monoclinic Fe2 Lu1 O4 in Pm, #6 was studied in r2SCAN+U and HSE06, where its C44 equals 100 GPa, its C55 equals 80.6 GPa, its C66 equals 66.9 GPa, its C15 equals -4.8 GPa, its C25 equals 1.7 GPa and its C35 equals -3.9 GPa.
hexagonal La2 Ni1 P2 Pt1 in P-6m2, #187 was studied in r2SCAN, where its maximum phonon energy equals 45 meV.
Within r2SCAN + spin-orbit coupling, Cu2HgSnTe3Se in Cm (remark: The undoped crystal's own electrons and holes change the coefficient by 10 μV/K or more up to 10²⁰ per cm³ at 300 K, up to 10²⁰ at 600 K and up to 10²⁰ at 900 K, and the second set's often at heavier doping and lower temperature too. Those values, of which some even have their sign reversed, hang on the overlap, and on giving electrons and holes the same relaxation time. r2SCAN can close a real gap. HSE06 gives these bands a gap of 0.15 eV) is found to have an intrinsic thermopower at 300 K of 7 μV/K, an intrinsic thermopower at 600 K of -9 μV/K and an intrinsic thermopower at 900 K of -20 μV/K.
Within HSE06 + spin-orbit coupling, n-type carriers in trigonal Co1 Ta1 Te2 in P3m1, #156 is found to have a thermopower S with 1e+18 carriers/cm³ at 300 K of -644 μV/K, a thermopower S with 1e+19 carriers/cm³ at 300 K of -447 μV/K, a thermopower S with 1e+20 carriers/cm³ at 300 K of -262 μV/K and a thermopower S with 1e+21 carriers/cm³ at 300 K of -125 μV/K.
N-type carriers in monoclinic Cu1 Nb1 O3 in C2/m, #12 was studied in r2SCAN + spin-orbit coupling (remark: The undoped crystal's own electrons and holes change the coefficient by 10 μV/K or more up to 10¹⁸ per cm³ at 900 K, and the second set's often at heavier doping and lower temperature too. Those values hang on the gap, and on giving electrons and holes the same relaxation time. r2SCAN usually makes a gap too narrow. HSE06 gives these bands a gap of 2.19 eV), where its highest power factor normalised by the relaxation time at 300 K equals 14 ×10¹⁰ W/(m K² s), its highest power factor normalised by the relaxation time at 600 K equals 13 ×10¹⁰ W/(m K² s) and its highest power factor normalised by the relaxation time at 900 K equals 11 ×10¹⁰ W/(m K² s).
monoclinic Ag1 Cu1 F6 Fe1 in C2/c, #15 was studied in HSE06, where its high-frequency dielectric constant equals 2.51, its refractive index equals 1.58, its double refraction equals 0.076, its sub-bandgap reflectance equals 0.051 and its electronic polarizability equals 9.92 Å³ per formula unit.
cubic Cd7 Te8 Zn1 in F-43m, #216 was studied in r2SCAN+rVV10 and r2SCAN, where its frequency of the strongest IR mode equals 142 1/cm, its integrated IR intensity (strongest peak) equals 1229 km/mol, its total IR intensity equals 1979 km/mol and its highest longitudinal-optic (LO) polar mode frequency equals 174 1/cm.
LaZnPO in P4/nmm (at 300 K) was studied in r2SCAN, where its phonon frequency below which 50% of the heat is carried for a grain size of 100 nm equals 83 1/cm and its phonon frequency below which 90% of the heat is carried for a grain size of 100 nm equals 350 1/cm.